DFT results

PBEsol predicts that tetragonal Ba<sub>5</sub>Mg in P4/mmm, No. 123 has a lowest optical phonon at the zone centre (negative if imaginary) of 29.32 cm⁻¹. PBEsol gives orthorhombic Co<sub>2</sub>AuAl<sub>4</sub> in Imm2, No. 44 a lowest optical phonon at the zone centre (negative if imaginary) of 65.03 cm⁻¹.